First-principles data

Task: estimate the ωB97M-V/SMD//B3LYP-D4 result for the aqueous cleavage of the Si-N bond of Si(NH₂)₂(OH)-N(SiH₃)₂ (a cluster model of silicon nitride) by the HO₂⁻ anion with its O-O bond intact (associative pathway, 3 additional explicit waters, etchant concentration 1 mol/L) (remark: this method missed its lab check).
Answer: ΔE_elec of the product complex vs. separated reactants -98.7 kJ mol⁻¹

Task: estimate the ωB97M-V/SMD//B3LYP-D4 result for Ga–O bond cleavage in the gallium silicate cluster model Ga(OH)₂(H₂O)–OSi(OH)₃ by HF with H₃O⁺ in aqueous solution (3 additional explicit water molecules, 1 M preassociated etchant, incoming ligand binds to the metal first) (remark: this method missed its lab check; includes the metal's uptake of water; the metal may hold too few waters; forms with a further bridge, which can be much lower, were left out).
Answer: ΔE_elec of the product complex vs. separated reactants -135.0 kJ mol⁻¹

Q: What does ωB97M-V/SMD//B3LYP-D4 give for the aqueous cleavage of the Al-O bond of Al(OH)2(H2O)-OSi(OH)3 (a cluster model of a silicate of Al) by oxalic acid (with 3 extra explicit water molecules and 1 M etchant, route where the new group first attaches to the metal) (remark: this method missed its lab check; includes the metal's uptake of water; the metal may hold too few waters; forms with a further bridge, which can be much lower, were left out)?
A: The ΔE_elec of the product complex vs. separated reactants is -148.7 kJ mol⁻¹.

Q: What does ωB97M-V/SMD//B3LYP-D4 give for aqueous OH⁻ attack on the Si-H bond in Si(CH₃)₃-H as a cluster model of hydrogen-rich SiC or SiCO (associative pathway, 3 additional explicit waters, etchant concentration 1 mol/L) (remark: this method missed its lab check)?
A: The ΔE_elec of the product complex vs. separated reactants is -99.1 kJ mol⁻¹.

Q: What does ωB97M-V/SMD//B3LYP-D4 give for the Ga–N bond-breaking reaction of the GaN model cluster Ga(OH)₂(H₂O)-NHGa(OH)₂(H₂O) with AcOH in water (with 3 extra explicit water molecules and 1 M etchant, route where the new group first attaches to the metal) (remark: this method missed its lab check; includes the metal's uptake of water; the metal may hold too few waters; forms with a further bridge, which can be much lower, were left out)?
A: The ΔE_elec of the product complex vs. separated reactants is -111.0 kJ mol⁻¹.

Task: estimate the ωB97M-V/SMD//B3LYP-D4 result for water attack on the Si-O bond of the PSG model cluster Si(OH)₃-OPO(OH)₂, aided by H₃PO₄, in aqueous solution, cleaving that bond (associative pathway, 3 additional explicit waters, etchant concentration 1 mol/L) (remark: this method missed its lab check).
Answer: ΔE_elec of the product complex vs. separated reactants -76.7 kJ mol⁻¹

Task: estimate the ωB97M-V/SMD//B3LYP-D4 result for the aqueous cleavage of the Sn-O bond of Sn(OH)₃-OSi(OH)₃ (a cluster model of a silicate of Sn) by acid hydrolysis with H₃O⁺ (reactants plus 3 explicit H2O, etchant conc. 1 M, hydrolysis route) (remark: this method missed its lab check; includes the metal's uptake of water; the metal may hold too few waters; forms with a further bridge, which can be much lower, were left out).
Answer: ΔE_elec of the product complex vs. separated reactants -107.9 kJ mol⁻¹

Task: estimate the ωB97M-V/SMD//B3LYP-D4 result for the Zr–O bond-breaking reaction of the ZrO₂ model cluster Zr(OH)₃-OZr(OH)₃ with AcOH in water (with 3 extra explicit water molecules and 1 M etchant, route where the new group first attaches to the metal) (remark: this method missed its lab check; includes the metal's uptake of water; the metal may hold too few waters; forms with a further bridge, which can be much lower, were left out).
Answer: ΔE_elec of the product complex vs. separated reactants -144.8 kJ mol⁻¹

Q: What does ωB97M-V/SMD//B3LYP-D4 give for the Si–C bond-breaking reaction of SiF₃-C(SiH₃)₃ (a cluster modeling SiC or SiCO) with HF₂⁻ in water (associative pathway, 3 additional explicit waters, etchant concentration 1 mol/L) (remark: this method missed its lab check)?
A: The ΔE_elec of the product complex vs. separated reactants is -194.1 kJ mol⁻¹.

Q: What does ωB97M-V/SMD//B3LYP-D4 give for the wet-etch step in which H₃PO₄ in water breaks the Ge-O bond of the GeO₂ cluster model Ge(OH)₃-OGe(OH)₃ (associative pathway, 4 additional explicit waters, etchant concentration 1 mol/L) (remark: this method missed its lab check)?
A: The ΔE_elec of the product complex vs. separated reactants is -65.9 kJ mol⁻¹.

Q: What does ωB97M-V/SMD//B3LYP-D4 give for the Sc-O bond-breaking reaction in aqueous etching of Sc silicate by the F⁻ ion (cluster model Sc(OH)₂(H₂O)-OSi(OH)₃) (with 3 extra explicit water molecules and 1 M etchant, route where the new group first attaches to the metal) (remark: this method missed its lab check; includes the metal's uptake of water; the metal may hold too few waters; forms with a further bridge, which can be much lower, were left out)?
A: The ΔE_elec of the product complex vs. separated reactants is -131.1 kJ mol⁻¹.